{"compound": "NbPt2", "space_group": "Immm", "system": "(010) surface, 9.9 Å film", "method": "GGA-PBE", "remark": "doubtful: it includes the strain energy of another functional's geometry", "surface energy [J/m2]": 2.79}